Simulation summary

TASK gives interstitial hydrogen near the interface of SiO2 with Si0.75Ge0.25(110) pseudomorphically strained to Si (in Si0.75Ge0.25, 0.6 Å from interface 2, bonds to 2 Si in charge state +1, to 1 Si in charge state -1) (remark: one site in one model; a metastable level in HSE06; the same calculation in HSE06 missed its lab check) a trap energy E_T − E_V for the +1/0 transition, with respect to the Si0.75Ge0.25 valence band of 0.35 eV and a trap energy E_T − E_V for the 0/-1 transition, with respect to the Si0.75Ge0.25 valence band of 0.04 eV.